Simulation summary

* protolysis reaction IrCl(CO)3(g) + (CH3)3CNH2(g) → Ir((CH3)3CNH)(CO)3(g) + HCl(g): ωB97X-D3(BJ) interatomic distance R(Ir-N) of the newly created bond in the first product 1.97 Å, MBO(Ir–N) for the new bond in the first product 0.83, q_Hirshfeld(Ir) in product 1 0.04 e, H-Cl distance (new bond, second product) 1.28 Å, MBO of the newly formed H–Cl bond in product 2 0.99